First-principles data

Compound; Case; Theory; Remark; Arrhenius activation energy E_a with the adsorbed state as initial state, T = 250 °C [eV]; lg(k/s⁻¹) for the reaction starting from the adsorbed state, 250 °C; Common logarithm of the rate coefficient for the reverse process (per second) at 250 °C; log10 of the reaction probability per surface collision at 250 °C
amorphous SiO2 with a methylated surface, used as a model of SiOCH, having 2.8 Si-CH3 and 1.4 OH per square nanometer; reaction O-H* + PH2(tBu) → O-PH(tBu)* + H2 (PH2(tBu) = (tert-butyl)phosphine), at a gas pressure of 10 Pa, in a 1.45 nm² simulation cell; transition-state theory on optB88-vdW//r²SCAN+rVV10; "r2SCAN+rVV10 missed its lab check on sticking probabilities; one patch of a glass that a learned potential made; the slab may have a lower form; with estimated vibrations"; 2.70; -14.8; -10.1; -24.8